Computed values

At the level of a mean-field microkinetic model on r²SCAN+rVV10//rev-vdW-DF2 (worse than guessing on published processes), thermal ALD of Al3Ti on Al-terminated Al3Ti(110) from Ti(CH3CH(CH3)O)4, then Al(C2H5)3 (doses: 10 Pa for 2 s then 100 Pa for 10 s, with 5 s purges) (remark: this model missed its lab check; the model has no sink for the precursor's carbon, so any that stays limits growth; saturation is unsure, as dense layers rebuild the surface; no growth of Al3Ti, with solid TiC favoured; that may be false, as this functional puts deposition too far uphill) shows a net number of Al atoms deposited per unit area per cycle at 300 °C of 0.0051 atoms/nm² and a net number of Ti atoms deposited per unit area per cycle at 300 °C of 0.00 atoms/nm².
At the level of a mean-field microkinetic model on r²SCAN+rVV10//rev-vdW-DF2 (worse than guessing on published processes), thermal ALD of Ni2Al3 on Al-terminated Ni2Al3(10-11) from Ni(EtCp)2, then AlI3, then H2 (doses: 10 Pa for 2 s then 100 Pa for 10 s then 100 Pa for 10 s, with 5 s purges) (remark: this model missed its lab check; the model has no sink for the precursor's carbon, so any that stays limits growth; no growth of Ni2Al3, with solid C favoured; that may be false, as this functional puts deposition too far uphill; not yet steady) shows a net number of Al atoms deposited per unit area per cycle at 200 °C of 0.00 atoms/nm², a net number of Ni atoms deposited per unit area per cycle at 200 °C of 0.00 atoms/nm², a net number of Al atoms deposited per unit area per cycle at 400 °C of -0.021 atoms/nm² and a net number of Ni atoms deposited per unit area per cycle at 400 °C of -0.013 atoms/nm².
According to a mean-field microkinetic model on rev-vdW-DF2 (worse than guessing on published processes), thermal ALD of CuAl on Al/Cu-terminated η2-CuAl(001) (axes b < c < a) from Cu(hfac)(vtms), then AlH(CH3)2 (doses: 10 Pa for 2 s then 100 Pa for 10 s, with 5 s purges, hfac: hexafluoroacetylacetonate, vtms: vinyltrimethylsilane, SiC5H12) (remark: this model missed its lab check; the precursor already loosens a ligand as it lands; the model has no sink for the precursor's carbon, so any that stays limits growth; some by-products' volatility is assumed; saturation is unsure, as dense layers rebuild the surface; the cycles deposit an excess of the co-reactant's metal, off the film's composition, with solid Al2O3 favoured; the co-reactant alone keeps depositing its own metal) has a net number of Al atoms deposited per unit area per cycle at 400 °C of 4.4e+06 atoms/nm² and a net number of Cu atoms deposited per unit area per cycle at 400 °C of 0.24 atoms/nm².
At the level of a mean-field microkinetic model on optB88-vdW//rev-vdW-DF2 (worse than guessing on published processes), thermal ALD of CuAl2 on Al/Cu-terminated θ-CuAl2(101) from Cu(hfac)(cod), then AlH(CH3)2 (doses: 10 Pa for 2 s then 100 Pa for 10 s, with 5 s purges, cod: 1,5-cyclooctadiene, hfac: hexafluoroacetylacetonate) (remark: this model missed its lab check; the precursor already loosens a ligand as it lands; the model has no sink for the precursor's carbon, so any that stays limits growth; saturation is unsure, as dense layers rebuild the surface; the cycles deposit an excess of the co-reactant's metal, with solid Al2O3 favoured; the co-reactant alone keeps depositing its own metal) shows a net number of Al atoms deposited per unit area per cycle at 200 °C of 4600 atoms/nm², a net number of Cu atoms deposited per unit area per cycle at 200 °C of 0.00 atoms/nm², a net number of Al atoms deposited per unit area per cycle at 400 °C of 1.8e+06 atoms/nm² and a net number of Cu atoms deposited per unit area per cycle at 400 °C of 0.00 atoms/nm².
According to a mean-field microkinetic model on optB88-vdW//rev-vdW-DF2 (worse than guessing on published processes), thermal ALD of IrAl on Al/Ir-terminated IrAl(110) from Ir(Me-amd)(CO)2, then Al(CH3)3 (doses: 10 Pa for 2 s then 100 Pa for 10 s, with 5 s purges, Me-amd: N,N'-dimethylacetamidinate) (remark: this model missed its lab check; growth from the precursor alone may be false; the precursor already loosens a ligand as it lands; the model has no sink for the precursor's carbon, so any that stays limits growth; unlimited, CVD-like growth from an endless supply of gas, off the film's composition, with solid C favoured; not yet steady) has a net number of Al atoms deposited per unit area per cycle at 200 °C of 0.00 atoms/nm² and a net number of Ir atoms deposited per unit area per cycle at 200 °C of 12 atoms/nm².
According to a mean-field microkinetic model on rev-vdW-DF2 (worse than guessing on published processes), thermal ALD of NiAl on Al/Ni-terminated NiAl(110) from Ni(iPr-dad)2, then Al(N(CH3)2)3, then H2 (doses: 10 Pa for 2 s then 100 Pa for 10 s then 100 Pa for 10 s, with 5 s purges, iPr-dad: 1,4-diisopropyl-1,4-diazabutadiene) (remark: this model missed its lab check; the model has no sink for the precursor's carbon, so any that stays limits growth; the cycles deposit an excess of the co-reactant's metal, with solid AlN favoured; the co-reactant alone keeps depositing its own metal) has a net number of Al atoms deposited per unit area per cycle at 300 °C of 10 atoms/nm² and a net number of Ni atoms deposited per unit area per cycle at 300 °C of 0.030 atoms/nm².
According to a mean-field microkinetic model on RPBE//rev-vdW-DF2 (worse than guessing on published processes), thermal ALD of TiAl on Al-terminated γ-TiAl(110) from Ti(C6H6)2, then Al(N(CH3)2)3, then H2 (doses: 10 Pa for 2 s then 100 Pa for 10 s then 100 Pa for 10 s, with 5 s purges) (remark: this model missed its lab check; the model has no sink for the precursor's carbon, so any that stays limits growth; saturation is unsure, as dense layers rebuild the surface; no growth of TiAl, with solid TiC favoured; that may be false, as this functional puts deposition too far uphill) has a net number of Al atoms deposited per unit area per cycle at 200 °C of 0.020 atoms/nm² and a net number of Ti atoms deposited per unit area per cycle at 200 °C of 0.00 atoms/nm².
At the level of a mean-field microkinetic model on optB88-vdW//rev-vdW-DF2 (worse than guessing on published processes), thermal ALD of CoAl on Al/Co-terminated CoAl(110) from Co(EtCp)2, then AlH3(N(CH3)3) (doses: 10 Pa for 2 s then 100 Pa for 10 s, with 5 s purges) (remark: this model missed its lab check; the model has no sink for the precursor's carbon, so any that stays limits growth; the cycles deposit an excess of the co-reactant's metal, with solid C favoured; the co-reactant alone keeps depositing its own metal) shows a net number of Al atoms deposited per unit area per cycle at 200 °C of 220000 atoms/nm² and a net number of Co atoms deposited per unit area per cycle at 200 °C of 0.00 atoms/nm².
At the level of a mean-field microkinetic model on optB88-vdW//rev-vdW-DF2 (worse than guessing on published processes), thermal ALD of Al3Sc on Al/Sc-terminated Al3Sc(111) from Sc(acac)3, then AlH3(N(CH3)3) (doses: 10 Pa for 2 s then 100 Pa for 10 s, with 5 s purges, acac: acetylacetonate) (remark: this model missed its lab check; the model has no sink for the precursor's carbon, so any that stays limits growth; saturation is unsure, as dense layers rebuild the surface; the cycles deposit an excess of the co-reactant's metal, with solid AlN favoured; the co-reactant alone keeps depositing its own metal; not yet steady) shows a net number of Al atoms deposited per unit area per cycle at 400 °C of 44000 atoms/nm² and a net number of Sc atoms deposited per unit area per cycle at 400 °C of 0.00 atoms/nm².
According to a mean-field microkinetic model on rev-vdW-DF2 (worse than guessing on published processes), thermal ALD of RuAl on Al-terminated RuAl(100) from Ru(Me-amd)2(CO)2, then Al(C2H5)3 (doses: 10 Pa for 2 s then 100 Pa for 10 s, with 5 s purges, Me-amd: N,N'-dimethylacetamidinate) (remark: this model missed its lab check; depends on steps whose barriers are unknown; growth from the precursor alone may be false; the precursor already loosens a ligand as it lands; the model has no sink for the precursor's carbon, so any that stays limits growth; no growth of RuAl, with solid Al2O3 favoured; that may be false, as this functional puts deposition too far uphill) has a net number of Al atoms deposited per unit area per cycle at 100 °C of 0.025 atoms/nm².